Computed values

formula	space group	case	functional	remark	result
Sr2Ag2In	-	slab model of the (101) surface, about 9 Å thick (on the ordered crystal's own axes), with Ca for the outermost Sr	r²SCAN	-	N(E) within ~0.2 eV of E_F 0.640 states/eV per atom
V2GaC	R3m	(11-20) surface, 5.8 Å film	r²SCAN	-	N(E) within ~0.2 eV of E_F 0.520 states/eV per atom; spin polarization ratio near the Fermi energy 36.04 %; largest atomic spin magnetic moment 1.147 Bohr magnetons
Ca3Ni4In4	I-43m, cubic	(001) surface plane, 7.7 Å film	GGA-PBEsol	-	N(E) within ~0.2 eV of E_F 0.764 states/eV per atom
HfPt2	-	slab model of the (101) surface, about 13 Å thick ({301} on the underlying tetragonal axes), with Cu for the outermost Pt	HSE	-	N(E) within ~0.2 eV of E_F 0.353 states/eV per atom
Au2GeSb	Pmmn, orthorhombic	(001) surface plane, 14.8 Å film	HSE	doubtful	N(E) within ~0.2 eV of E_F 0.332 states/eV per atom
Ta3Mo	Fm-3m, cubic	-	r²SCAN	-	N(E) within ~0.2 eV of E_F 1.041 states/eV per atom; average Fermi velocity 6.209 10⁵ m/s
CaBe2Ge2-type ThCo2P2	-	(100) surface plane, 8.0 Å film	r²SCAN	-	N(E) within ~0.2 eV of E_F 0.544 states/eV per atom; spin polarization ratio near the Fermi energy 31.00 %; largest atomic spin magnetic moment 0.656 Bohr magnetons
Co2Pt	-	slab model of the (110) surface, about 7 Å thick ({100} on the underlying cubic axes), with Ni for the outermost Co	HSE	doubtful: the cells may be in different spin or electronic states, so their differences needn't come from the stated change	N(E) within ~0.2 eV of E_F 0.281 states/eV per atom; spin polarization ratio near the Fermi energy -23.97 %; largest atomic spin magnetic moment 2.297 Bohr magnetons
Ti2ZrMoSe8	C2/m, monoclinic	ultrathin sheet, 1 layer	r²SCAN	-	N(E) within ~0.2 eV of E_F 0.263 states/eV per atom; spin polarization ratio near the Fermi energy 72.24 %; largest atomic spin magnetic moment 1.618 Bohr magnetons
AuAg4In	-	slab model of the (100) surface, about 13 Å thick (on the ordered crystal's own axes), with Pd for the outermost Ag	GGA-PBEsol	doubtful	N(E) within ~0.2 eV of E_F 0.311 states/eV per atom
Sc4PtNi2Au	R-3m, rhombohedral	-	HSE03	-	N(E) within ~0.2 eV of E_F 0.529 states/eV per atom
CuIn6Sb2	P-62m, hexagonal	(10-10) surface plane, 20.4 Å film	BEEF-vdW	doubtful	N(E) within ~0.2 eV of E_F 0.442 states/eV per atom